Crystal; Method; Remark; Transition-state energy relative to the adsorbed reactant [eV]; ETS − E(gas-phase reactant) [eV]
CH3CH2OH(a) → CH3CHOH(a) + H(a) on the Ru(0001) facet; optB88-vdW//rev-vdW-DF2; the same calculation in rev-vdW-DF2 missed its lab check; 0.75; -0.12